Simulation summary

Crystal, Space group, Method, dE_g/dP [meV/GPa], Calculated change in band gap per unit volumetric strain [eV], Calculated derivative of the smallest direct gap with respect to ln V [eV], B [GPa]
C3H5BrN2O, P21/c, r2SCAN+rVV10, -33.6, 0.50, 0.04, 14.9
BaSF6, C2, r²SCAN, 1.4, -0.04, -0.17, 28.5